rev-vdW-DF2 gives PtPdSe3S (P2_1, No. 4) (-3% uniaxial deformation along [010]) a lattice parameter a of 5.816 Å, a b of 5.507 Å, a lattice parameter c of 8.137 Å, a density ρ of 7.273 g/cm³, a mean nearest-neighbour distance of 2.373 Å and a minimum distance from Pd to its nearest neighbors of 2.442 Å.

PBEsol gives GaAlPSb (Pmm2, No. 25) a lattice parameter a of 4.090 Å, a b of 4.095 Å, a lattice parameter c of 5.812 Å, a density ρ of 4.255 g/cm³ and a mean nearest-neighbour distance of 2.463 Å.

PBEsol gives Mn4Te3Se (R-3m, No. 166) a lattice parameter a of 7.893 Å, a lattice parameter c of 9.645 Å, a density ρ of 6.525 g/cm³, a mean nearest-neighbour distance of 2.788 Å, a minimum distance from Te to its nearest neighbors of 2.788 Å and a maximum first-shell Te–neighbour separation r_max of 2.788 Å.

LDA gives ScAlN2 (R-3m) a lattice parameter a of 3.011 Å, a lattice parameter c of 14.59 Å, a density ρ of 4.348 g/cm³ and a mean nearest-neighbour distance of 2.096 Å.